La2YSn in P4/mmm; r²SCAN; ρλ along the worst axis: 16.8 ×10⁻¹⁶ Ω m²
K2Li2SnTe4 in Fmm2; r²SCAN+rVV10; m_h* (∥ b): 0.40 m_0; effective mass of holes in the a direction: 1.4 m_0; hole eff. mass (c direction): 1.5 m_0
CaMgIr2Ga2 in P-3m1; r²SCAN; free-carrier plasma energy without interband screening: 4.52 eV; unscreened plasma energy (minimum over polarisation directions): 2.36 eV; lowest plasmon energy: 15.13 eV; −Re(ε)/Im(ε) at a wavelength of 633 nm: 0.47; absorptance averaged over the solar spectrum in the opaque limit: 41 %; fraction of daylight transmitted by a 10-nm-thick film: 28 %
N2O in Pnma; r²SCAN+rVV10; electron density-of-states effective mass: 3.6 m_0; effective density of states in the conduction band at 300 K: 1.7e+20 per cm³; energy separation to the next conduction band: 0.00 eV; valence-band hole effective mass: 4.7 m_0; valence band DOS mass: 9.4 m_0; effective DOS N_v (T = 300 K): 7.2e+20 per cm³
CaFeRh in Imma; r²SCAN; intraband plasma frequency: 2.68 eV; root-mean-square Fermi velocity: 2.51 ×10⁵ m/s; ρ_0λ product: 19.4 ×10⁻¹⁶ Ω m²; ħω_p,min: 2.40 eV; largest principal plasma frequency: 3.05 eV; ρλ product along the best axis: 13.9 ×10⁻¹⁶ Ω m²
BaAcON in Pca21; r²SCAN+rVV10; closest Ac–O contact distance: 2.50 Å; closest Ac–N contact distance: 2.54 Å; closest Ba–O contact distance: 2.63 Å
Mg3Ag3Al2 in Immm; r²SCAN; interband ε_2 at 3 eV: 7.6; interband ε_2 at 5 eV: 1.7
Rb3LiCa2F9 in P-3m1; r²SCAN; spontaneous magnetization: 0.048 T; Fermi-level spin polarization: -100 %
Y3Cu2Zn4 in C2/m; r²SCAN; CIELAB lightness L*: 86; CIE 1976 a* coordinate: -4; color parameter b*: 26; metric chroma C*_ab: 27
Na2CeYS4 in P2/m; r²SCAN; formation energy per atom: -2.11 eV atom⁻¹
SrAg4Sb2 in R-3m; r²SCAN; elastic shear modulus: 13.1 GPa; modulus of elasticity: 36.4 GPa; lateral contraction ratio ν: 0.39; ρ_calc: 7.68 g/cm3; bulk modulus B: 55.9 GPa; Ranganathan–Ostoja-Starzewski anisotropy index: 25
BaSrPdZn in R3m; r²SCAN+rVV10; principal component of the electric field gradient at the barium site: -5.26 ×10²¹ V/m²; EFG asymmetry (Ba): 0.00; unsigned quadrupole coupling constant (QCC) of Ba: 30.0 MHz; highest Ba NQR frequency: 15.0 MHz; principal component of the electric field gradient at the strontium site: -0.10 ×10²¹ V/m²; EFG asymmetry (Sr): 0.00